Calculated properties

MACE-MPA-0 (machine-learned potential) run on WHfVO6 (tungsten hafnium vanadium oxide) (P2, No. 3) (remark: doubtful: it relaxed to a cell whose proportions differ from the given one's by over 8%; without LO-TO splitting) finished: highest Γ-point phonon frequency = 943 cm-1